Sc-Zr-Rh compound ScZrRh2 [Fm-3m, #225]
functional: PET-OMat-S (machine-learned potential)
bulk modulus: 149 GPa

Ga2AsBi [I-42d, #122]
functional: PET-OMat-S (machine-learned potential)
bulk modulus: 44 GPa

Ti-Pd-Ag compound Ti2Pd2Ag [P4/mbm, #127]
functional: MACE-MPA-0 (machine-learned potential)
bulk modulus: 124 GPa

Hf8Co4Cu3Rh [I4/mmm]
functional: PET-OMat-S (machine-learned potential)
bulk modulus: 142 GPa

Cd4ZnSe3S2 [C2, #5]
functional: PET-OMat-S (machine-learned potential)
bulk modulus: 50 GPa

calcium tin selenide CaSn3Se4 [Pm-3m, #221]
functional: GGA-PBEsol
bulk modulus: 55 GPa

FePd4 [I4/m]
functional: r²SCAN
bulk modulus: 184 GPa

Cr4Fe [C2/m]
functional: MACE-MPA-0 (machine-learned potential)
bulk modulus: 203 GPa

Cs-K-Ca-Bi compound CsKCa2Bi2 [P4mm, #99]
functional: HSE
bulk modulus: 17 GPa

Y4CSeS2 [P2/m, #10]
functional: MACE-MPA-0 (machine-learned potential)
bulk modulus: 90 GPa

Y2Ru4BCP2 [C2/m, #12]
functional: GGA-PBEsol
bulk modulus: 204 GPa

HfTaSi2C4 [P3m1, #156]
functional: GGA-PBEsol
bulk modulus: 192 GPa

Mg2ZnHgSSe3 [Pm, #6]
functional: MACE-MPA-0 (machine-learned potential)
bulk modulus: 48 GPa

Nb2BAs [P63/mmc, #194]
functional: GGA-PBEsol
bulk modulus: 205 GPa

Ti6V2FePt3N3 [C2/m, #12]
functional: MACE-MPA-0 (machine-learned potential)
bulk modulus: 198 GPa

Ti4Pt4AlInSb2 [I-4]
functional: PET-OMat-S+D3(BJ) (machine-learned potential)
bulk modulus: 148 GPa